Simulation summary

*CH3NHCH2CH2N(CH3)CH3 → *CH3N(CH3)CH2CH2NCH3 + *H on CoSi2(111) (Si-terminated)
functional: RPBE//rev-vdW-DF2
remark: not checked against measurements
energy of reaction with all species adsorbed separately: -0.05 eV

reaction SiH3SiH2SiH2* → SiH2SiH2* + SiH3* on Ni-terminated δ-Ni2Si(100) (axes b < a < c)
functional: optB88-vdW//rev-vdW-DF2
remark: not checked against measurements; an adsorbate has partly split
energy of reaction with all species adsorbed separately: -0.59 eV

Cu2O(100) with 5.6 bridging OH/nm² (model of native copper oxide), reaction [C5H7O2]* + Ru(EtCp)2 → EtCp* + [C5H7O2]Ru(EtCp)* (Ru(EtCp)2 = bis(ethylcyclopentadienyl)ruthenium) at a full inhibitor layer of acetylacetone (enol) (bound by Hacac + OH* → C5H7O2* + H2O; 2.8 per nm²), 1.43 nm² supercell
functional: rev-vdW-DF2//r2SCAN+rVV10
remark: not checked against measurements
adsorbed-product state energy with respect to the isolated reactants: 1.93 eV

decomposition of surface-bound CH2C(C)CH to CH2CC* and CH* on Ru/Si-terminated CsCl-type RuSi (110)
functional: optB88-vdW//rev-vdW-DF2
remark: not checked against measurements
energy of reaction with all species adsorbed separately: 0.14 eV

the reaction cyclo[C(C)CCHCHCHCH]* → CCHCHCHCHCC* on Ru(10-15)
functional: rev-vdW-DF2
remark: not checked against measurements
energy of reaction with all species adsorbed separately: 0.28 eV

SiHOC(CH3)(CHC(CH3)(O))* → SiOC(CH3)(CHC(CH3)(O))* + H* on Ni(111)
functional: optB88-vdW//rev-vdW-DF2
remark: not checked against measurements
energy of reaction with all species adsorbed separately: -0.10 eV

reaction Rh(cod)(Cp)* + O* → Rh(cyclo[CCH2CH2CHCHCH2CH2CH])(Cp)* + OH* on Rh(211), cod: 1,5-cyclooctadiene
functional: optB88-vdW//rev-vdW-DF2
remark: this method puts whole depositions too far uphill
energy of reaction with all species adsorbed separately: -1.65 eV

loss of one H atom from adsorbed BH2N(CH3)2 to the W(110) surface, leaving BHN(CH3)2* and H*
functional: rev-vdW-DF2
remark: not checked against measurements
energy of reaction with all species adsorbed separately: 0.00 eV

α-cristobalite SiO2(101) at a hydroxyl coverage of 4.9 nm⁻² (one OH per silanol Si), reaction O-Si(OEt)3* + H → O-Si(OEt)2(OCHMe)* + H2 (hydrogen abstraction by a radical; following O-H* + Si(OEt)4 → O-Si(OEt)3* + EtOH; the grafted Si is bonded to one O of the surface), 1.63 nm² supercell
functional: HSE06-D3(BJ)//r2SCAN+rVV10
remark: not checked against measurements
overall reaction energy ΔE (isolated reactants → isolated products): -0.19 eV
energy of the adsorbed products relative to the separated reactants, prior to desorption: -0.24 eV
energy required to desorb the gaseous product: 0.05 eV

*SiCl2F2 → *SiClF2 + *Cl on NbSi2(10-12) (Si-terminated)
functional: RPBE//rev-vdW-DF2
remark: not checked against measurements
energy of reaction with all species adsorbed separately: -0.49 eV

Hf(NH2)Cl* dissociation to Hf(NH)Cl* + H* on the HfN(100) surface exposing both Hf and N
functional: rev-vdW-DF2
remark: this method puts whole depositions too far uphill; the program warned about an electronic state
energy of reaction with all species adsorbed separately: -0.29 eV

Nb(110) with its terrace covered by 3.3 Cl per nm², etch step *NbOCl2 + *Cl → NbOCl3(g) (the Nb is an adatom, and takes Cl from the terrace), 1.23 nm² surface cell
functional: RPBE//r2SCAN+rVV10
remark: not checked against measurements; the initial surface has a lower form
E_rxn to the isolated products: 2.44 eV
reaction energy with the products still adsorbed: 0.26 eV
ΔE_r to the lowest-energy adsorbed product found: -0.10 eV